We ran r²SCAN+rVV10 on a tetragonal P4mm PbZr0.5Ti0.5O3(001) ferroelectric capacitor with Ir(001) electrodes under short-circuit boundary conditions (17 cation planes thick, ending in PbO, ordered alloy, fcc Ir strained to fit the film, abrupt single-domain model, at the interface that the polarization points toward) (remark: not checked against measurements) and found that its interfacial Pb–Ir contact density (Pb in the film, Ir in the electrode) is 6.3 per nm², its shortest Pb(film)–Ir(electrode) distance is 2.68 Å and its interatomic distance averaged over Pb(film)···Ir(electrode) contacts is 2.68 Å.